{"formula": "PtIrTe3", "sg": "R-3m", "case": "(0001) surface", "xc": "r²SCAN+rVV10", "work function φ [eV]": 5.23}
{"formula": "GdPt₂Sn", "sg": "P6₃/mmc, #194", "case": "(10-13)-oriented surface", "xc": "r2SCAN", "work function φ [eV]": 3.80}